{"compound": "C12H12Cl4N2Pt", "space_group": "P-1, #2", "method": "rev-vdW-DF2", "remark": "doubtful: it includes the strain energy of another functional's geometry", "ΔE_f [eV atom⁻¹]": -0.2}